First-principles data

Q: What does DFT (PBEsol) give for a substitutional Zn impurity at the Pd site (site 1 of 5) in MgHf3Pd12 [P4/mmm, no. 123] (1 out of 24)?
A: The substitution energy is -0.72 eV.

Q: What does r2SCAN meta-GGA give for a substitutional Ga impurity at the In site in Mg2HfIn [P4/mmm, no. 123] (1 out of 8)?
A: The substitution energy is -0.11 eV.

Q: What does HSE06+D3(BJ) give for a substitutional I impurity at the S site in LuSBr [Pmmn, no. 59] (1 out of 8) (remark: doubtful: it includes the strain energy of another functional's geometry)?
A: The substitution energy is 2.55 eV.

Task: estimate the DFT (PBEsol) result for a substitutional C impurity at the P site in Y8As4P3S [R-3m, no. 166] (1 out of 6).
Answer: substitution energy 3.42 eV

Task: estimate the r2SCAN+D3(BJ) result for Bi substituting for Te in WMoSe3Te [P-3m1] (1 in 8).
Answer: substitution energy 1.57 eV

Task: estimate the SevenNet-0 (machine-learned potential) result for a substitutional Be impurity at the Al site (next to 3 C) in Al8C3N4 [R-3m, no. 166] (1 out of 24).
Answer: substitution energy 0.81 eV

Q: What does rVV10 give for a substitutional Te impurity at the S site (next to 2 Sn and 1 Ta) in TaSn3S4Se4 [P2/m, no. 10] (1 out of 8)?
A: The substitution energy is 0.94 eV.

Q: What does HSE06 hybrid DFT give for a substitutional Ag impurity at the Mg site (next to 6 Mg and 8 Sc) in Mg5Sc6Al [Cmmm, no. 65] (1 out of 15)?
A: The substitution energy is -0.37 eV.

Task: estimate the DFT (PBEsol) result for a substitutional Hf impurity at the W site (site 1 of 2) in TaW2MoP4 [P3m1, no. 156] (1 out of 8).
Answer: substitution energy -1.66 eV

Task: estimate the DFT (PBEsol) result for Cd substituting for Ag (site 4 of 6) in AuAg3In2 [P3m1] (1 in 24).
Answer: substitution energy -0.09 eV

Q: What does r2SCAN meta-GGA give for Ba substituting for Rb in Rb2VCl4Br2 [I4/mmm] (1 in 8) (remark: doubtful: the cells may be in different spin or electronic states, so their differences needn't come from the stated change)?
A: The substitution energy is -3.82 eV.

Q: What does r2SCAN meta-GGA give for Pb substituting for Sn (5-fold site) in Ba2Pd4Sn3Bi [C222] (1 in 9)?
A: The substitution energy is 0.37 eV.

Task: estimate the r2SCAN meta-GGA result for Bi substituting for Sb in Sc4C2SbP [P-6m2] (1 in 4).
Answer: substitution energy 0.26 eV

Task: estimate the r2SCAN+SOC result for a substitutional Nb impurity at the W site in Ra2ScWO6 [Fm-3m, no. 225] (1 out of 4).
Answer: substitution energy -2.72 eV

Q: What does DFT (PBEsol) give for a substitutional Ge impurity at the Si site (site 2 of 3) in VNi2Si3 [R3m, no. 160] (1 out of 12)?
A: The substitution energy is 0.46 eV.

Task: estimate the DFT (PBEsol) result for a substitutional La impurity at the Sr site in Sr2PdCuAs2 [P-6m2, no. 187] (1 out of 8) (remark: doubtful).
Answer: substitution energy -0.67 eV